First-principles data

We ran DFT-r2SCAN on the (112) facet of CeRu₂B₂C (I4/mmm) and found that its work function is 4.00 eV.